{"formula": "CdZn5SSe5", "sg": "P3m1", "case": "-0.8% uniaxial strain along [11-20]", "xc": "r2SCAN0", "theoretical band-gap energy [eV]": 3.29}